compound  space group  method  remark  hole mass (harmonic mean over directions) [m_e]
TlKSe3  Cmc2_1  GGA-PBEsol  doubtful: the gap is so narrow that the bands may be inverted  0.649